Simulation summary

rVV10 predicts that C4H16Cl4FeN2 (P21/c) (remark: without LO-TO splitting) has a highest zone-center phonon frequency of 3252 cm⁻¹.
SevenNet-0 (machine-learned potential) predicts that CsVCl6 (C2/m) (remark: without LO-TO splitting) has a highest zone-center phonon frequency of 331 cm⁻¹.